DFT results

Sr₄Zn (I4/mmm); hybrid DFT (HSE06); density of electronic states g(E) within roughly 0.4 eV on either side of the Fermi level: 0.913 states/eV per atom
MoRu₆Co₃ (P3m1), Ir_Co defect (next to 9 Co and 3 Mo), x_Ir = 11.1%; DFT (r2SCAN); density of electronic states g(E) within roughly 0.4 eV on either side of the Fermi level: 0.914 states/eV per atom; near-EF spin polarization: -14.98 %; total spin moment ms of the cell: 14.41 μ_B; maximum atom-resolved spin moment: 1.887 μ_B
Mg₃ZnAl₃ (P6₃/m), Sn_Al defect, sublattice concentration 1/12; DFT (r2SCAN); density of electronic states g(E) within roughly 0.4 eV on either side of the Fermi level: 0.370 states/eV per atom
Ta₁₂OsRu₃ (I4/mmm); DFT (r2SCAN); density of electronic states g(E) within roughly 0.4 eV on either side of the Fermi level: 0.487 states/eV per atom; mixing enthalpy with respect to P4/mmm Ta₃Ru and P4/mmm Ta₃Os: -0.899 meV per atom